Simulation summary

Within r2SCAN meta-GGA, the cubic Laves phase Al₂Y(311) surface is found to have a work function φ of 3.61 eV.
When Ga2HgTe4 (I-4) is measured, the density is 6.481 g/cm³ (tetragonal defect chalcopyrite type, X-ray density). Within HSE06 hybrid DFT, defect chalcopyrite Ga₂HgTe₄ is found to have a computed minimum direct band gap of 1.48 eV, a bandgap calculated with spin–orbit coupling (SOC) of 1.16 eV, a mass density of 6.16 g cm⁻³ and a signed distance to the hull of all other phases (positive above) of -21 meV per atom.
Within DFT (PBEsol), the TaHf₄ScGe₄(110) surface (P4/m) is found to have a work function φ of 4.23 eV.
Within r2SCAN meta-GGA, YPdAl (Pnma) is found to have a net spin moment of 0.00 μB per atom.
Within r2SCAN+U, V₂Sr₂BaO₈ (R3̄m) is found to have a V/N of 14.5 Å3/atom.
Within r2SCAN+rVV10, ThSiSe (I4/mmm) is found to have a formation enthalpy of -1.37 eV atom⁻¹.
K₁₆Na₁₆SiO₄₈Te₁₅ (P3) was studied in HSE06 hybrid DFT, where its bandgap calculated with spin–orbit coupling (SOC) equals 4.70 eV.
Measurements on Ti2Sr3O7 (I4/mmm) find a band gap of 3.2 eV (layered perovskite). Within HSE06 hybrid DFT, n = 2 Ruddlesden–Popper Ti₂Sr₃O₇ is found to have a computed minimum direct band gap of 3.73 eV and a bandgap calculated with spin–orbit coupling (SOC) of 3.44 eV.
Within r2SCAN meta-GGA, the Fe₂ZrSiC(112) surface (Cmcm) is found to have a work function φ of 4.30 eV.
Within r2SCAN meta-GGA, Al₅Tm₃O₁₂ garnet is found to have a K_0 of 195 GPa.
Within r2SCAN meta-GGA, GaRh₇ (Fm3̄m) is found to have an elongation of the Wulff shape of 1, a flatness of the Wulff polyhedron of 1, a dominant facet family's share of the equilibrium crystal shape (ECS) area of 60 %, a Wulff-shape surface energy Σγ_hkl A_hkl/ΣA_hkl of 2.19 J m-2, a nanoparticle formation energy (size 5 nm) of 0.060 eV atom⁻¹ and an equilibrium morphology sphericity of 0.94.
Within r2SCAN meta-GGA, the (023) surface of CdZn7O8 (Cm) is found to have a surface energy σ of 1.08 J m-2.
Within r2SCAN+rVV10, ThCr2Si2-type Co₂BaAs₂ (I4/mmm) (remark: another defect is cheaper) is found to have a lowest antisite pair formation energy of 4.77 eV.
the Ru₃LuB₂(101̄0) surface (P6/mmm) was studied in RPA, on RPBE's structures, where its ΔE_ads of CO at the RPA level equals -2.32 eV.
Within r2SCAN+rVV10, RhBa₁₂Na₁₅As₁₆ (P1) is found to have a V/N of 27.2 Å3/atom.
Within HSE06 hybrid DFT, MgZn2S3 (Cmc21) is found to have a computed E_gap of 3.78 eV.